First-principles data

| Compound | Symmetry | Theory | Remark | Formation energy [eV atom⁻¹] |
|---|---|---|---|---|
| Cd3Sn | Pm-3m | DFT-LDA | - | 0.06 |
| PdAu2Zn2 | R-3m | LAK | doubtful: it includes the strain energy of another functional's geometry | -0.25 |
| Al5N2As3 | I-4m2 | DFT-LDA | doubtful: it includes the strain energy of another functional's geometry | -0.69 |
| LaAlTe2 | Pm | DFT-LDA | - | -1.09 |